Formula & Symmetry & System & Functional & Remark & Result \\
\hline
amorphous HfO2 film on a monolayer of WSe2 & - & W atom (bonded to 5 Se at 2.48 to 2.53 Å and 1 W at 3.14 Å; 2.6 Å from the defect's centre; 3.1 Å into the monolayer WSe2 from the other interface) at a Se vacancy (charge -2; 1.6 Å into the monolayer WSe2 from the interface) in a stack & PBEsol ΔSCF on HSE06+D3(BJ) geometries & atoms' shifts narrowly missed their lab check; one small model of the interface & W 4f core-level shift vs. the average line in pristine monolayer WSe2 -1.23 eV; initial-state part of the W 4f shift (relative to the mean line inside the monolayer WSe2 without the defect) -1.18 eV; final-state (screening) part of the W 4f shift (relative to the mean line inside the monolayer WSe2 without the defect) -0.05 eV \\
2H-MoS2 & P63/mmc & N on S's site next to W on Mo's site, 2H polytype, at the measured lattice, charge -1, atom: W with 1 N at 2.01 Å and 5 S at 2.41 to 2.42 Å, part of the defect & PBEsol ΔSCF on r2SCAN geometries & such values missed their lab check, which had only other elements & W 4f core-level binding energy shift relative to substitutional W on the Mo site in charge state 0 -0.40 eV \\
2H-tungsten disulphide & P63/mmc & Mo atom occupying a W lattice site next to interstitial H, 2H polytype, at the measured lattice, charge +1, atom: W with 1 H at 1.85 Å and 6 S at 2.39 to 2.44 Å, 1.9 Å from the defect & r2SCAN ΔSCF & such values missed their lab check, which had only other elements & W 4f core-level shift (CLS) referenced to the ideal bulk crystal 0.85 eV; initial-state contribution to the W 4f core-level shift relative to the perfect crystal 0.83 eV; final-state relaxation contribution to the W 4f BE shift from the perfect-lattice value 0.02 eV \\
4H-carborundum & - & interstitial W, 4H polytype, charge +4, atom: W with 6 C at 1.87 to 2.67 Å and 5 Si at 2.26 to 2.49 Å, part of the defect & r2SCAN ΔSCF & such values missed their lab check, which had only other elements & W 4f XPS chemical shift vs. interstitial W (q = 0) 4.17 eV; W 4f BE shift due to initial-state effects, relative to the W_i defect at q = 0 4.26 eV; final-state screening term in ΔE_B(W 4f) relative to W_i(q = 0) -0.09 eV \\